First-principles data

[r2SCAN with HSE06 band edges] ordered CuGa0.5Al0.5Se2 in I-42m, Ga antisite on the Al site, in the growth that favours it most: defect formation energy of the 0 charge state for E_F at the valence band edge = -0.01 eV
[r2SCAN+rVV10 with HSE06 band edges] ordered Mg0.5Cd0.5Te in Pmn2_1, Cd antisite on the Mg site, in the growth that favours it most: defect formation energy of the +2 charge state for E_F at the valence band edge = 0.89 eV, defect formation energy of the 0 charge state for E_F at the valence band edge = 0.01 eV
[r2SCAN with HSE06 band edges] Al2Mo3O12 (aluminum molybdate) in Pbcn, substitutional C on the O site, site 8d at 0.02 0.18 0.42, in the growth that favours it most (remark: further charges may be stable): defect formation energy of the +3 charge state for E_F at the valence band edge = -1.11 eV, defect formation energy of the +2 charge state for E_F at the valence band edge = 0.53 eV, defect formation energy of the +1 charge state for E_F at the valence band edge = 2.50 eV, defect formation energy of the 0 charge state for E_F at the valence band edge = 6.02 eV, defect formation energy of the -1 charge state for E_F at the valence band edge = 9.41 eV, defect formation energy of the -2 charge state for E_F at the valence band edge = 14.23 eV
[r2SCAN+rVV10 with HSE06 band edges] Tl3BSe3 in P2_1/m, substitutional N on the Se site, site 4f at 0.25 0.58 0.17, in the growth that favours it most: defect formation energy of the +1 charge state for E_F at the valence band edge = 3.91 eV, defect formation energy of the -1 charge state for E_F at the valence band edge = 4.33 eV